Computed values

Q: What does LAK on r²SCAN geometries give for a Ga atom (bonded to 4 O; 3.08 Å from the defect) at an O vacancy (charge 0; the missing O was bonded to 2 Ga and 1 Zn; nearest metals Zn at 1.5 Å, Ga at 1.6 Å, Ga at 1.8 Å, Ga at 3.1 Å and Ga at 3.3 Å) in amorphous Ga-Zn oxide (Ga:Zn = 2:1) (remark: such values missed their lab check; a learned potential made the glass)?
A: The ⁷¹Ga quadrupole coupling constant (C_Q) is -22.4 MHz.

Q: What does RPBE on r²SCAN geometries give for Pd at the Ti position in TiRu in Pm-3m (remark: not checked against measurements; may not be converged with the cell's size)?
A: The solution energy of Pd relative to bulk Pd and bulk Ti is 2.06 eV.

Q: What does PW6B95-D3(BJ)//ωB97X-D3(BJ) give for an intermediate of the gas-phase protolysis Sc(Me-amd)Cp2 + HCl → ScCp2Cl + HMe-amd (singlet, whose only reacting bonds are the old Sc-N and the new H-N; HMe-amd: N,N'-dimethylacetamidine, Me-amd: N,N'-dimethylacetamidinate) (remark: not checked against measurements)?
A: The enthalpy minus the summed enthalpies of the isolated reactants, all at 298 K is -33.4 kJ/mol.

Q: What does r2SCAN give for a Be–vacancy defect pair (Be<sub>Ga</sub>–V<sub>As</sub>) in ZB GaAs (spin moment 1 μB at q = +1, 0 μB at q = 0, metastable structure at q = +1 and 0) (remark: one charge is never the lowest (negative U); one charge would lose its carrier to a band; such values missed their lab check)?
A: The Franck–Condon shift d<sub>FC</sub> in charge state 0, from the geometry of charge state +1 is 0.69 eV.

Task: estimate the PBEsol result for polar orthorhombic (Pca21) Hf<sub>0.5</sub>Zr<sub>0.5</sub>O<sub>2</sub> with Ta on 12.5% of the cation sites and N on 6.25% of the anion sites (zero stress, single Hf<sub>14</sub>Zr<sub>14</sub>Ta<sub>4</sub>O<sub>60</sub>N<sub>4</sub> SQS cell, homogeneous polarization switching with polar and spacer layers interchanged) (remark: not checked against measurements).
Answer: reaction energy of polarization switching, E<sub>final</sub> − E<sub>initial</sub>, without dopant rearrangement 42.6 meV per formula unit and P<sub>s</sub> = ΔP/2 along the c axis 56.9 μC/cm2

Task: estimate the HSE06 on r²SCAN geometries result for aluminum on the indium sublattice at the P-core 30° Shockley partial dislocation in InP in F-43m (Burgers vector 1/6⟨112⟩, line along ⟨110⟩, glide plane (111), core structure: glide set, with its core atoms paired along the line, one defect per 16.7 Å of line) (remark: not checked against measurements).
Answer: lowest-formation-energy charge state in the dislocation core, E<sub>F</sub> at midgap 0.00 e and stable q (bulk site, E<sub>F</sub> − E<sub>V</sub> = E<sub>g</sub>/2) 0.00 e

Q: What does HSE06 on r²SCAN geometries give for an H atom (neighbours Ga at 1.55 Å (which has 3 O); nearest O at 2.71 and 2.83 Å) at an O vacancy holding one H (charge +1; as H on metal; the missing O was bonded to 3 Ga; nearest metals Ga at 1.9 Å, Ga at 2.4 Å, Ga at 2.8 Å, Zn at 2.9 Å and Zn at 3.4 Å) in amorphous gallium-zinc oxide (1:1 Ga:Zn) (remark: such values missed their lab check, which had only other elements; a learned potential made the glass)?
A: The NQCC C_Q for ²H is 0.078 MHz and the electric field gradient asymmetry parameter is 0.02.

Task: estimate the r2SCAN result for interstitial Br in RuSi in Pm-3m (most stable site, Br next to 2 Si and 4 Ru, host Si displaced off the lattice sites).
Answer: shortest bromine-silicon distance 2.20 angstrom, shortest bromine-ruthenium distance 2.45 angstrom and distance from Br to the nearest ideal Si lattice site (vacant) 1.46 angstrom

Q: What does HSE06 give for an O atom (bonded to 3 Zr at 2.06 to 2.29 Å; 3.2 Å from the defect's centre; 5.8 Å into the amorphous ZrO2 from the other interface) at an O vacancy (charge +1; spin moment 1 μB; 5.7 Å into the amorphous ZrO2 from the interface) in a stack of amorphous Al<sub>2</sub>O<sub>3</sub> capped with amorphous ZrO<sub>2</sub> (remark: one small model of the interface)?
A: The net charge on O from ground-state IAO population analysis is -0.85 e.

Task: estimate the r²SCAN+rVV10 result for polar orthorhombic HfO<sub>2</sub> with Sn substituting for 6.25% of the cations ((111) film biaxially strained by +2%, one Hf<sub>30</sub>Sn<sub>2</sub>O<sub>64</sub> SQS, P reversal in 32 f.u., lowest path found, path unconstrained) (remark: not checked against measurements).
Answer: ferroelectric switching energy barrier 41.1 meV per formula unit

Task: estimate the PBEsol on HSE06 geometries result for Zn on Ti's site in rutile TiO2 in P42/mnm (charge -1, spin 1/2, about Cs symmetry) (remark: this charge is never the stable one).
Answer: N↑ − N↓ summed over all O atoms 1.10 electrons, N↑ − N↓ summed over all Ti atoms -0.10 electrons and N↑ − N↓ summed over all Zn atoms 0.00 electrons

Q: What does r2SCAN give for an H atom (neighbours Zn at 1.52 Å (which has 3 O), Zn at 2.11 Å (4 O); nearest O at 2.14 and 2.54 Å) at an O vacancy with one H 2.8 Å away (charge 0; as H on metal; the missing O was bonded to 1 Ga and 3 Zn; the metals nearest to the vacant site are Zn at 1.9 Å, In at 2.2 Å, Zn at 2.6 Å, Zn at 2.7 Å and Zn at 3.1 Å) in a-InGaZnO<sub>4</sub> obtained at a quenching rate of 3 K ps⁻¹ (remark: not checked against measurements; a learned potential made the glass; it may ionize in a larger cell; this form is never the stable one in HSE06)?
A: The isotropic ¹H HFCC is 41.6 MHz, the ¹H HFCC (smallest-magnitude principal component) is 40.2 MHz, the principal hyperfine parameter A<sub>ii</sub> of ¹H (second largest in magnitude) is 40.9 MHz and the strongest principal hyperfine coupling to the hydrogen-1 nucleus is 43.6 MHz.

Task: estimate the rev-vdW-DF2 result for the band of the Ge-H stretch of GeH bonded to three Ge (2 modes per cell) beside the reacting site before the step Si2H6(g) → Si2H5* + H* (at two bonded surface atoms (bare Ge and bare Ge)) on otherwise hydrogen-terminated Ge(110) surface (1.4 nm² per periodic cell).
Answer: d<sub>avg</sub> of the bonds involved in the stretching mode 1.563 angstrom

Task: estimate the r2SCAN result for an In atom (bonded to 5 O and 1 H; to 6 O without the defect; 2.17 Å from the defect) at an O vacancy holding one H (charge +1; as H on metal; the missing O was bonded to 2 In, 1 Ga and 1 Zn; nearest metals Ga at 1.7 Å, In at 2.2 Å, In at 2.3 Å, Zn at 2.7 Å and Ga at 3.2 Å) in amorphous multicomponent oxide with In, Ga and Zn cations in a mole ratio of 3:1:1 (remark: not checked against measurements; a learned potential made the glass; includes a lasting rearrangement of the glass; without the cell's charged background, about 0.2 eV higher per unit of positive charge; with the core hole its sign may differ).
Answer: initial-state chemical shift of the In 1s binding energy from its mean in the defect-free film -0.12 eV and ΔE<sub>B</sub>(In 1s, initial state) with respect to the same site in the defect-free cell 0.30 eV

Task: estimate the HSE06 result for a Cu–Na defect pair (Cu<sub>Zn</sub>–Na<sub>Zn</sub>) in wurtzite ZnO in P6<sub>3</sub>mc (charge -1, spin 1/2, about Cs symmetry, nucleus: Na with 4 O at 2.18 to 2.22 Å, part of the defect, 3.11 Å from the atom with the most spin).
Answer: e²qQ/h for ²³Na -0.40 MHz and integrated spin magnetization in the atom's Voronoi volume 0.001 electrons

Q: What does rev-vdW-DF2 give for the transition state for diffusion of S into the Sc-terminated ScSi(010) surface (axes c < a < b, 1.7 S atoms/nm², between its most stable site up to 2.15 Å deep and that 2.15 to 4.3 Å deep) (remark: a whole plane shifted sideways, so it may depend on the slab's size; the saddle leads to a state with a displaced host atom)?
A: The lower of the two S vibrational frequencies perpendicular to the path (host atoms fixed) is 332 cm^-1 and the frequency ν of the stiffer of the two S vibrations perpendicular to the diffusion path, host held fixed is 337 cm^-1.

Q: What does HSE06 ΔSCF give for an Al atom (bonded to 5 O at 1.79 to 2.02 Å; bonded to the added O; 2.6 Å into the amorphous Al2O3 from the interface) at interstitial O (charge +1; spin moment 1 μB; 2.2 Å into the amorphous Al2O3 from the interface) in a stack of amorphous InGa<sub>3</sub>Zn<sub>2</sub>O<sub>8</sub> capped with amorphous Al<sub>2</sub>O<sub>3</sub> (remark: atoms' shifts narrowly missed their lab check; one small model of the interface; the mean of any spin-split line; includes a wider rearrangement of the stack; the frozen core made Al's shifts 12% off in test molecules)?
A: The E<sub>B</sub>(Al 2p, with defect) − E<sub>B</sub>(Al 2p, same atom without defect) is 0.16 eV.

Q: What does HSE06 give for the As interstitial in alpha-quartz GeO<sub>2</sub> (Δμ<sub>i</sub> = 0 for all elements, relative to the elemental phases) (remark: a lower state may be missing; not checked against measurements)?
A: The charge-state +1 formation energy (E<sub>F</sub> at the VB maximum) is -0.41 eV.

Q: What does PBEsol (partly with r²SCAN force constants) + T-matrix and Boltzmann transport give for P on Al's site in AlSb in F-43m (charge +1, 1 unpaired electron, no free-carrier scattering, 1e20 defects/cm³) (remark: the same calculation in r2SCAN missed its lab check on dopants that give free carriers; the defect's scattering is probably a little low; leaves out scattering by the defect's spin or reorientation; from a small supercell, whose images affect the defect strongly)?
A: The phonon thermal conductivity at 200 K is 30.8 W/(m·K), the phonon thermal conductivity at 400 K is 17.4 W/(m·K) and the phonon thermal conductivity at 600 K is 12.0 W/(m·K).

Task: estimate the r2SCAN result for Cr at the B position in Al<sub>7</sub>BN<sub>8</sub> in Cm (alloy with an ordered atomic arrangement).
Answer: minimum Cr–N interatomic distance in charge state -2 2.13 angstrom and distance of the Cr atom from the lattice site, charge -2 0.08 angstrom

Q: What does r2SCAN give for In at the Σ7 (0001) twist grain boundary in hcp Ru (substituting on the most compressed Ru site, one solute atom per 1.33 nm²) (remark: this method missed its lab check)?
A: The solute binding energy relative to a substitutional site in bulk Ru, negative if bound is -0.07 eV.

Task: estimate the harmonic transition-state theory on r²SCAN+rVV10//rev-vdW-DF2 result for the step TaI<sub>5</sub>* + Si* → TaI<sub>4</sub>* + SiI* on Si-terminated TaSi<sub>2</sub>(10-12) at a pre-existing Si coverage of 11.8 per nm² (slab cell with a surface area of 1.53 nm²) (remark: the same calculation in rev-vdW-DF2 missed its lab check on clean surfaces' barriers; an adsorbed state may be short-lived; the surface itself rearranges; the barrier may be too high, as the path starts above the reactants' lowest state; may be too fast, as any rise to the separated fragments isn't counted).
Answer: log10 of the forward rate coefficient in s⁻¹ per surface site at 200 °C, for unit coverages of the reactants 1.2, log10 of the forward rate coefficient in s⁻¹ per surface site at 300 °C, for unit coverages of the reactants 3.2 and log10 of the forward rate coefficient in s⁻¹ per surface site at 400 °C, for unit coverages of the reactants 4.6

Q: What does rev-vdW-DF2 with HSE06 band edges give for F on As's site in luzonite Ga3AlAs4 in P-43m (an ordered alloy, with the pure elements as reservoirs) (remark: not checked against measurements)?
A: The E<sub>form</sub> (E<sub>F</sub> at midgap) is -1.63 eV and the lowest-formation-energy charge state at midgap is 0.00 e.

Task: estimate the HSE06 ΔSCF on r²SCAN geometries result for a Ga atom (neighbours O at 1.86, 1.88, 1.90, 1.98 and 2.33 Å; nearest metal Zn at 2.85 Å) in amorphous multicomponent oxide with In, Ga and Zn cations in a mole ratio of 2:1:2 (pristine, quenched model 5) (remark: not checked against measurements; a learned potential made the glass).
Answer: Ga 2p BE shift vs. mean Ga BE of the defect-free film -0.15 eV